[HSE06 on r2SCAN geometries] amorphous In-Ga-O with In:Ga = 2:1, Ga atom (bonded to 5 O; 2.72 Å from the defect) at interstitial H (charge +1; as a hydroxyl; nearest metals In at 2.4 Å, In at 2.4 Å, In at 2.7 Å, Ga at 2.7 Å and Ga at 2.9 Å) (remark: such values missed their lab check; a learned potential made the glass): quadrupole coupling C_Q of ⁷¹Ga = 8.7 MHz
[rev-vdW-DF2] OH adsorbed on Rh(111) precovered with 9.9 F per nm², 1.01 nm² cell: shortest bond from adsorbate O to surface Rh = 2.04 Å, O-H bond length within the adsorbate = 1.01 Å
[HSE06 ΔSCF] SiO2/Al0.25Ga0.75N (polar faces), added Si atom (bonded to 4 N at 1.72 to 1.97 Å; 1.6 Å into the Al0.25Ga0.75N from the interface at the metal face (0001) of Al0.25Ga0.75N) at a Ga dangling bond (backed by three N) with Si in place of the Ga (charge +2; 1.6 Å into the Al0.25Ga0.75N from the interface at the metal face (0001) of Al0.25Ga0.75N) in a stack (remark: atoms' shifts narrowly missed their lab check; one small model of the interface; the frozen core made Si's shifts 12% too large in test molecules; includes this model's interface dipole): core-level Si 2p binding-energy shift (relative to the mean line inside the amorphous SiO2 without the defect) = 0.65 eV
[ωB97M-V//ωB97X-D3(BJ)] gas-phase ligand exchange between RhCl(CO)2 and GeH4 to form RhH(CO)2 and GeH3Cl (remark: not checked against measurements): transition-state enthalpy at 298 K (relative to the separated reactants, singlet path, step 2 of 2) = -32.6 kJ/mol